First-principles data

ZnInF5 (space group C2/c) | r²SCAN | elastic constant C$_{11}$: 186 GPa | elastic constant C$_{12}$: 47.7 GPa | elastic constant C$_{13}$: 67.7 GPa | elastic constant C$_{22}$: 164 GPa | elastic constant C$_{23}$: 88.6 GPa | elastic constant C$_{33}$: 146 GPa
Mg$_{6}$ZnIn$_{5}$ (space group P2/m) | r²SCAN | elastic constant C$_{11}$: 72.9 GPa | elastic constant C$_{12}$: 34.2 GPa | elastic constant C$_{13}$: 40.2 GPa | elastic constant C$_{22}$: 79.2 GPa | elastic constant C$_{23}$: 32.4 GPa | elastic constant C$_{33}$: 73.6 GPa
La$_{4}$AlSi$_{3}$ (space group Pmm2) | r²SCAN | elastic constant C$_{11}$: 119 GPa | elastic constant C$_{12}$: 38.7 GPa | elastic constant C$_{13}$: 27.4 GPa | elastic constant C$_{22}$: 107 GPa | elastic constant C$_{23}$: 45.3 GPa | elastic constant C$_{33}$: 116 GPa
Mg5Ag (space group Cm) | r²SCAN | elastic constant C$_{44}$: 32.5 GPa | elastic constant C$_{55}$: 22.6 GPa | elastic constant C$_{66}$: 37.5 GPa | elastic constant C$_{15}$: -3.7 GPa | elastic constant C$_{25}$: 7.0 GPa | elastic constant C$_{35}$: 1.2 GPa
Se$_{2}$S (space group P2$_{1}$) | r²SCAN+rVV10 | elastic constant C$_{44}$: 8.6 GPa | elastic constant C$_{55}$: 9.1 GPa | elastic constant C$_{66}$: 4.3 GPa | elastic constant C$_{15}$: -0.4 GPa | elastic constant C$_{25}$: 1.3 GPa | elastic constant C$_{35}$: 2.5 GPa
Ag₂MnAlSe₄ (space group I4̄, no. 82) | r²SCAN+rVV10 | elastic constant C$_{11}$: 67.1 GPa | elastic constant C$_{12}$: 57.6 GPa | elastic constant C$_{13}$: 53.4 GPa | elastic constant C$_{33}$: 65.4 GPa | elastic constant C$_{44}$: 12.4 GPa | elastic constant C$_{66}$: 16.6 GPa
NiGaO$_{3}$ (space group P$\bar{1}$) | r²SCAN+U | elastic constant C$_{44}$: 89.4 GPa | elastic constant C$_{55}$: 97.1 GPa | elastic constant C$_{66}$: 103 GPa | elastic constant C$_{14}$: 1.2 GPa | elastic constant C$_{15}$: -19.2 GPa | elastic constant C$_{16}$: 21.7 GPa
FeAl(BO$_{3}$)$_{2}$ (space group R$\bar{3}$) | r²SCAN+U | elastic constant C$_{15}$: -9.1 GPa
Zr6C5O (space group C2/m) | r²SCAN | elastic constant C$_{44}$: 177 GPa | elastic constant C$_{55}$: 178 GPa | elastic constant C$_{66}$: 171 GPa | elastic constant C$_{15}$: -7.0 GPa | elastic constant C$_{25}$: 11.0 GPa | elastic constant C$_{35}$: 2.3 GPa
ScZrAs2 (space group I41/amd) | r²SCAN | elastic constant C$_{11}$: 263 GPa | elastic constant C$_{12}$: 35.6 GPa | elastic constant C$_{13}$: 35.2 GPa | elastic constant C$_{33}$: 250 GPa | elastic constant C$_{44}$: 47.7 GPa | elastic constant C$_{66}$: 49.6 GPa
TbMoO₄Cl (space group C2/m, no. 12) | r²SCAN | elastic constant C$_{11}$: 150 GPa | elastic constant C$_{12}$: 42.6 GPa | elastic constant C$_{13}$: 67.8 GPa | elastic constant C$_{22}$: 164 GPa | elastic constant C$_{23}$: 29.4 GPa | elastic constant C$_{33}$: 129 GPa
Mg$_{2}$HfSnN$_{4}$ (space group P2/m) | r²SCAN | elastic constant C$_{44}$: 107 GPa | elastic constant C$_{55}$: 106 GPa | elastic constant C$_{66}$: 149 GPa | elastic constant C$_{15}$: 37.8 GPa | elastic constant C$_{25}$: -40.0 GPa | elastic constant C$_{35}$: 0.1 GPa
Bi$_{4}$V$_{2}$O$_{11}$ (space group P1) | r²SCAN | elastic constant C$_{45}$: -2.4 GPa | elastic constant C$_{46}$: -7.0 GPa | elastic constant C$_{56}$: 1.5 GPa
Ca$_{2}$Pt$_{2}$In$_{3}$Sn (space group Cm) | r²SCAN | elastic constant C$_{11}$: 118 GPa | elastic constant C$_{12}$: 45.3 GPa | elastic constant C$_{13}$: 49.4 GPa | elastic constant C$_{22}$: 138 GPa | elastic constant C$_{23}$: 73.7 GPa | elastic constant C$_{33}$: 107 GPa
stannous phosphate (space group P2$_{1}$/c) | r²SCAN | elastic constant C$_{11}$: 31.1 GPa | elastic constant C$_{12}$: 9.7 GPa | elastic constant C$_{13}$: 7.4 GPa | elastic constant C$_{22}$: 47.3 GPa | elastic constant C$_{23}$: 6.0 GPa | elastic constant C$_{33}$: 23.6 GPa
VSF$_{3}$ (space group P2$_{1}$/c) | r²SCAN+U | elastic constant C$_{46}$: 6.2 GPa